Calculated properties

| Compound | Symmetry | Case | Functional | Remark | Result |
|---|---|---|---|---|---|
| LuNi4P2 | P42/mnm, tetragonal | - | r2SCAN | - | bulk modulus 189 GPa |
| Ga$_2$CaGeN$_4$ | I$\bar{4}$2m | - | r2SCAN | - | volume 12.4 Å³/atom |
| Mg2Al2S5 | P-3m1 | temperature: 300 | HSE06+D3 | - | lattice thermal conductivity in its best direction at 300 K by the Boltzmann equation in HSE06 16.75 W/(m K); mean lattice thermal conductivity with one isotope of each element at 300 K by the Boltzmann equation in HSE06 12.07 W/(m K); share of the heat-carrying phonons' scattering that is by four-phonon collisions at 300 K by the Boltzmann equation in HSE06 6.2 %; free path beyond which half of the heat is carried at 300 K by the Boltzmann equation in HSE06 31.9 nm; lattice thermal conductivity along a at 300 K by the Boltzmann equation in HSE06 16.75 W/(m K); lattice thermal conductivity along b at 300 K by the Boltzmann equation in HSE06 16.75 W/(m K) |
| TaTi$_7$C$_8$ | Fm$\bar{3}$m | - | the bands' velocities (r²SCAN, with PBEsol's spin-orbit correction) | - | plasma energy in r2SCAN, with any correction for spin-orbit coupling 4.44 eV |
| chalcopyrite MgGeAs$_2$ | - | - | AMSET without the carriers' screening of phonons (r²SCAN's bands fitted to HSE06's, with spin-orbit coupling) | - | Seebeck coefficient with 10¹⁹ electrons per cm³ at 900 K by AMSET -484 μV/K; rate at which polar phonons scatter electrons in the pure crystal at 900 K 59.8 per ps; share of polar phonons in the pure crystal's scattering of electrons at 900 K 84 %; conductivity with 10¹⁹ electrons per cm³ at 900 K by AMSET 70 S/cm |
| Mn$_3$TeO$_6$ | R$\bar{3}$ | - | HSE06 | - | highest vibration at Γ, without the longitudinal shift, in HSE06 736 cm⁻¹; strength of the strongest infrared line in HSE06 1671 km/mol per formula unit; strength per volume of all the infrared lines in HSE06 51.69 km/mol per Å³; share of the strongest infrared line in the strength of all, in HSE06 27 %; frequency of the strongest infrared line in HSE06 392 cm⁻¹ |
| Ag$_2$GeTeO$_6$ | R3 | - | r2SCAN | - | magnetic moment 0.00 μB/atom |
| SrGa2O4 | P21/c | - | r2SCAN | - | free path beyond which half of the heat is carried at 300 K by the Boltzmann equation in r2SCAN 23.7 nm; share of the heat-carrying phonons' scattering that is by four-phonon collisions at 300 K by the Boltzmann equation in r2SCAN 14.7 % |
| V$_2$CaO$_6$ | C2/m | temperature: 300 | r2SCAN | - | lattice thermal conductivity along c at 300 K by the Boltzmann equation in r2SCAN 3.27 W/(m K) |
| InScS$_3$ | Cmc2$_1$ | - | Boltzmann equation in r²SCAN+rVV10 | - | share of the lattice thermal conductivity that is tunnelling between modes at 300 K by the Boltzmann equation in r2SCAN 2.27 %; ratio of the best direction's lattice thermal conductivity to the worst's at 300 K by the Boltzmann equation in r2SCAN 5.82; lattice thermal conductivity in its worst direction at 300 K by the Boltzmann equation in r2SCAN 1.40 W/(m K); mean width of the phonons, as a share of their frequency, at 300 K by the Boltzmann equation in r2SCAN 1.82 %; mean lattice thermal conductivity at 300 K by the Boltzmann equation in r2SCAN 5.16 W/(m K) |
| KPrTe4 | P4/nbm | - | DD-r²SCANH | 4f levels left out | computed band gap 1.01 eV |
| GaIn$_2$Au$_3$ | Cmcm | - | r2SCAN | - | bulk modulus 81 GPa |
| Re$_2$Sc$_5$C$_7$ | Cmmm | - | r2SCAN | - | magnetic moment 0.00 μB/atom |
| Mo$_2$Ca$_3$O$_7$ | Cmc2$_1$ | - | harmonic phonons in HSE06 (with PBEsol+U's Born charges) | - | mean phonon frequency by HSE06 332 cm⁻¹; zero-point energy by HSE06 61.8 meV per atom; lowest phonon among the waves that double the cell (negative if imaginary) by HSE06 57 cm⁻¹; top of the phonon spectrum by HSE06 748 cm⁻¹; root-mean-square displacement of O along one axis at 0 K by HSE06 0.057 Å; mean force constant of O by HSE06 184 N/m |
| BiGa$_4$Sb$_3$ | P$\bar{4}$3m | wavelength: 250, thickness: 10 | PBEsol | only rough, in a semimetal | ratio of the second-greatest to the greatest of the three principal plasma energies 1 |
| Al2C | P63/mmc | (20-21) surface | r2SCAN | - | surface energy 1.58 J/m2 |
| Ga$_5$Co$_3$Ce$_2$ | Ibam | - | r2SCAN | the magnetic order is undecided | largest atomic moment 1.37 μB; magnetisation 0.07 T; size of the spin polarisation at Fermi level 19 % |
| V$_2$Cd$_2$O$_7$ | C2/m | - | r²SCANh | - | formation energy -2.18 eV/atom |
| Rh2O3 | R-3c | temperature: 300 | Boltzmann equation in PET-MAD, on a structure that the potential relaxed and DFT didn't | - | mean lattice thermal conductivity at 300 K by the Boltzmann equation in a learned potential 62.29 W/(m K); lattice thermal conductivity in its best direction at 300 K by the Boltzmann equation in a learned potential 63.51 W/(m K); lattice thermal conductivity in its worst direction at 300 K by the Boltzmann equation in a learned potential 59.83 W/(m K); ratio of the best direction's lattice thermal conductivity to the worst's at 300 K by the Boltzmann equation in a learned potential 1.06; mean lattice thermal conductivity with one isotope of each element at 300 K by the Boltzmann equation in a learned potential 62.32 W/(m K); mean width of the phonons, as a share of their frequency, at 300 K by the Boltzmann equation in a learned potential 0.46 % |
| (1 0 3) ReTaHf surface | Imma | - | r2SCAN | - | work function 4.03 eV |
| Nb$_4$TiC$_4$ | I4/m | - | OFR2 | - | density 7.05 g/cm³; states at Fermi level 0.46 per eV per atom |
| GaMgAgTe$_3$ | Cm | - | DD-r²SCANH with spin-orbit coupling | - | computed band gap 1.14 eV |
| Ta$_4$InBi$_3$O$_{16}$ | P2 | - | HSE06 | - | computed least direct gap 4.27 eV; density 8.82 g/cm³; energy above competing phases 55 meV/atom |
| Pt$_3$La$_2$Si$_5$ | Ibam | - | r2SCAN | - | density 9.22 g/cm³; energy above competing phases -28 meV/atom; cohesive energy 5.89 eV/atom; states at Fermi level 0.27 per eV per atom |